DFT results

Calculations on the (010) face of Ca$_3$Pt$_4$Si$_2$ in C2/m, no. 12 (4.2 Å film) with PBEsol yield an average DOS within approximately ±0.2 eV of the Fermi level of 0.463 states/eV per atom.
Calculations on the (11-20) surface of Li2SrSe2 in P-3m1 (12.9 Å film) with HSE06 yield a theoretical lowest direct bandgap of 3.615 eV.
Calculations on Ni replacing Pd in BaCa$_3$Pd in I4mm, no. 107 (1 in 5) with r2SCAN yield a substitution energy of 1.51 eV.
With HSE12s+SOC, we obtain for the (001) face of Y$_2$SnTe$_4$ in C2/m, no. 12 (20.3 Å film) a theoretical band gap of 0.90 eV.
Calculations on In replacing Cu in L12 AuCu$_3$ in Pm$\bar{3}$m, no. 221 (1 in 24) with r2SCAN yield a lattice parameter a of 3.764 angstrom, a ⟨d$_{NN}$⟩ (dopant site, 12-fold coordination) of 2.739 angstrom and a change in average atomic volume of 2.192 %.
Calculations on the (10$\bar{1}$0) face of Y$_3$PBi$_2$ in P$\bar{3}$m1, no. 164 (14.6 Å film) with N12 yield an E$_{vac}$ − E$_F$ of 3.05 eV.
Calculations on the neutral Al vacancy (next to 6 Al and 6 Ta) in TaCrAlC in P$\bar{6}$m2, no. 187 (32-atom cell) with PBEsol yield an average DOS within approximately ±0.4 eV of the Fermi level of 0.694 states/eV per atom and a maximum atom-resolved spin moment of 0.001 μ_B.
Calculations on BaZnInGa$_2$ in Imm2, no. 44 with r2SCAN yield an average DOS within approximately ±0.2 eV of the Fermi level of 0.347 states/eV per atom.
Calculations on Fr$_5$Br$_2$I$_3$ in C2/m, no. 12 with r2SCAN yield an electron effective mass m* of 0.33 m_0.
With HSE06, we obtain for VCr7 in Cmmm an average DOS within approximately ±0.4 eV of the Fermi level of 0.400 states/eV per atom.
With r2SCAN+D3(BJ)-ATM+SOC, we obtain for the (10$\bar{1}$0) face of SrMgPt$_2$Si$_2$ in P$\bar{3}$m1, no. 164 (11.0 Å film) (remark: doubtful) an average DOS within approximately ±0.2 eV of the Fermi level of 0.469 states/eV per atom.
With SCAN+rVV10, we obtain for In replacing Hf in HfGeO$_4$ in C2/c, no. 15 (1 in 4) a net magnetic moment of the simulation cell (spin only) of 1 μ_B and a maximum atom-resolved spin moment of 0.091 μ_B.
Calculations on the (001) face of TlMnCl$_3$ in Pnma, no. 62 (7.2 Å film) with PBEsol+DMFT yield a largest paramagnetic-state d-shell local moment at long times of 4.877 μ_B and an instantaneous d-shell moment (maximum over sites) of 4.889 μ_B.
With r2SCAN, we obtain for a neutral As-on-S antisite defect in a sheet of SiAsS (36-atom cell) an electron affinity (EA) of 4.90 eV.
Calculations on the (101) face of MgGa$_2$Te$_4$ in I$\bar{4}$2m, no. 121 (16.1 Å film) with OFR2 yield an E$_{vac}$ − E$_{VBM}$ of 5.39 eV.
Calculations on the (010) surface of Bi2InS4Cl in C2/m (3.9 Å film) with r2SCAN yield an average distance from each atom to its closest neighbor of 2.534 angstrom, a distance between the top and bottom atomic planes of the slab of 2.922 angstrom and a smallest interatomic separation of 2.472 angstrom.
Calculations on the (010) face of Cd$_3$S$_2$Se in Fdd2, no. 43 (18.8 Å film) with PBEsol yield an electron affinity (EA) of 4.70 eV.
Calculations on VSn$_3$SSe$_7$ in Pm, no. 6 with HISS yield a theoretical band gap of 0.00 eV.
Calculations on the (010) surface of La6C2N in C2/m (3.6 Å film) with PBEsol yield an average DOS within approximately ±0.2 eV of the Fermi level of 1.407 states/eV per atom.
Calculations on the (110) face of MgFeRhPt in F$\bar{4}$3m, no. 216 (4.3 Å film) with HISS (remark: doubtful: the cells may be in different spin or electronic states, so their differences needn't come from the stated change) yield a total magnetic moment per atom of 1.16 Bohr magnetons per atom.
With PBEsol, we obtain for the (11-20) surface of Au3Sb2 in R-3m (4.0 Å film) a surface energy σ of 0.79 J/m2.
With HSE06, we obtain for Pt replacing Au in AuNiSb in F$\bar{4}$3m, no. 216 (1 in 8) an average DOS within approximately ±0.4 eV of the Fermi level of 0.412 states/eV per atom.
With MACE-MPA-0 (machine-learned potential), we obtain for the neutral Se vacancy (next to 3 Cd and 1 Mg) in MgCd$_6$ZnSe$_8$ in I$\bar{4}$m2, no. 119 (32-atom cell, from the pure elements) a defect formation enthalpy ΔH$_f$ of 2.85 eV.
With HSE06, we obtain for the (010) face of MgBeCd$_2$Te$_4$ in Cm, no. 8 (11.0 Å film) a surface energy σ of 0.23 J/m2.